Simulation summary

* Nb3Sb2Te5 (I-43m, #217): r²SCAN mean Bader basin volume V_Bader of Nb 15.5 Å^3, mean Bader basin volume V_Bader of Sb 26.0 Å^3, mean Bader basin volume V_Bader of Te 28.7 Å^3
* C16H8F8I4S2 (P-1, #2): r2SCAN+rVV10 conduction-band effective mass 0.92 m0
* IrMoNb2 (P4/mmm, #123): r²SCAN ρλ along the worst axis 9.55 ×10⁻¹⁶ Ω m²
* Mg3Ta2O8 (Cmce): r²SCAN Ta 5d orbital occupancy per atom 2.5, Ta 5d-band center vs. VBM (occupied states) -3.11 eV, O 2p orbital occupancy per atom 5.1, O 2p-band center vs. VBM (occupied states) -2.03 eV
* Gd2I2Sn (P-3m1, #164): r2SCAN+rVV10 effective mass of conduction electrons within the a–b plane 0.23 m0, electron effective mass along [001] 1.1 m0
* IrTi3 (Immm, #71): r²SCAN DOS at the Fermi level (SOC included) 0.84 per eV per atom, cohesive energy with SOC 5.69 eV per atom
* LaO8P2Y (P-3m1, #164): r²SCAN principal component of the electric field gradient at the phosphorus site -2.03 ×10²¹ V/m², quadrupole asymmetry parameter for phosphorus 0.00
* Co5FeNi2 (I4/mmm, #139): r²SCAN (remark: metallic, and in good metals electrons carry most of the heat) bulk-to-shear modulus ratio 2.95, longitudinal wave speed c_L 5.78 km/s, sound velocity v_T (shear mode) 2.79 km/s, v_m 3.14 km/s, Debye temp. 422 K, minimum lattice contribution to the thermal conductivity 1.3 W/(m K)
* U2Ru3Be (R-3m): r²SCAN principal component of the electric field gradient at the ruthenium site 19.2 ×10²¹ V/m², quadrupole asymmetry parameter for ruthenium 0.41, Ru quadrupolar coupling magnitude 214 MHz, highest NQR transition frequency for Ru 62.3 MHz, principal component of the electric field gradient at the beryllium site -0.38 ×10²¹ V/m², quadrupole asymmetry parameter for beryllium 0.00
* C15H17NO5S2 (P2_1, #4): r2SCAN+rVV10 ΔH_f -0.3 eV per atom
* BaZnMoF7 (P21/c): r2SCAN+U elastic modulus c44 25.5 GPa, elastic modulus c55 24.6 GPa, elastic modulus c66 29.7 GPa, elastic modulus c15 1.7 GPa, elastic modulus c25 -6.3 GPa, elastic modulus c35 6.2 GPa
* BCu3Ni3Zn2 (P-62m, #189): r²SCAN bulk modulus B 167 GPa
* AgClCs2F8 (Immm, #71): HSE calculated VBM–CBM gap 3.4 eV
* CoPtV2 (P4/mmm, #123): r²SCAN (remark: With all its spins parallel, the crystal lies 21 meV per spin above this order in r2SCAN, which is far less than in the model. So its spins don't follow the model, and none of these values can be relied on) ⟨μ_spin(V)⟩ including induced moments 0.70 μB, ⟨μ_spin(Co)⟩ including induced moments 1.22 μB
* NbNd3O7 (Pnma, #62): r²SCAN m*_DOS (electrons) 7.7 m0, conduction band effective density of states N_c at 300 K 5.4e+20 cm^-3, splitting between the lowest and second-lowest conduction bands 0.00 eV, effective hole mass 2.5 m0, hole DOS effective mass 3.1 m0, effective density of states for holes at T = 300 K 1.4e+20 cm^-3
* Pd2SbSr (Pna2_1, #33): r²SCAN d_NN(Pd–Sb) 2.67 Å, d_NN(Sr–Pd) 3.11 Å